- ordered NiGe0.5Si0.5, (100) slab, ca. 9 Å thick: GGA-PBEsol DOS within ~0.2 eV of E_F 0.354 states/eV per atom
- Ni3In2Sb2 (space group C2/m), (001) surface, 5.0 Å film: LDA DOS within ~0.2 eV of E_F 0.620 states/eV per atom
- L12 ScPt3 (space group Pm-3m), (111) surface, 4.6 Å film: AM05 DOS within ~0.2 eV of E_F 1.145 states/eV per atom
- (100)-oriented tetragonal BaAgNiP2 surface (space group No. 119), 6.2 Å thick film: GGA-PBEsol DOS within ~0.2 eV of E_F 0.585 states/eV per atom
- TaNb2C3 (space group Immm), (001) surface, 9.5 Å film: vdW-DF-cx DOS within ~0.2 eV of E_F 0.405 states/eV per atom
- (110)-oriented tetragonal MoCrAl surface (space group No. 107), 10.8 Å thick film: PBE+rVV10L (remark: doubtful) DOS within ~0.2 eV of E_F 0.861 states/eV per atom
- PbSn (space group R-3m), (11-20) surface, 10.2 Å film: GGA-PBEsol DOS within ~0.2 eV of E_F 0.549 states/eV per atom
- Ti2Ag, (001) slab, thickness of about 12 Å, with substitution of the outermost Ti by Hf: LDA DOS within ~0.2 eV of E_F 1.084 states/eV per atom
- orthorhombic ordered PtGe0.5Si0.5 (space group No. 26): GGA-PBE DOS within ~0.2 eV of E_F 0.226 states/eV per atom
- TiB (space group Pnma), (001) surface, 9.1 Å film: LDA DOS within ~0.2 eV of E_F 0.745 states/eV per atom
- HfRu, (110) slab, thickness of about 9 Å, with substitution of the outermost Hf by Zr: PBE+SOC DOS within ~0.2 eV of E_F 0.716 states/eV per atom
- Cu (space group Fm-3m), (110) surface, 8.8 Å film: GGA-PBEsol DOS within ~0.2 eV of E_F 0.288 states/eV per atom
- monoclinic ordered W0.5Mo0.5AsI (space group No. 6), 2D form, layer number N = 1: LDA DOS within ~0.2 eV of E_F 0.426 states/eV per atom
- orthorhombic TiSnSe4 (space group No. 31), 2D form, thickness of 4 layers: rev-vdW-DF2 DOS within ~0.2 eV of E_F 0.327 states/eV per atom
- (0001)-oriented 4H-Ag surface, 7.2 Å thick film: PW91 DOS within ~0.2 eV of E_F 0.302 states/eV per atom
- CrNbC2, (11-20) film, about 7 Å thick (on the ordered crystal's own axes), with Hf for the outermost Cr: revPBE (remark: doubtful) DOS within ~0.2 eV of E_F 0.555 states/eV per atom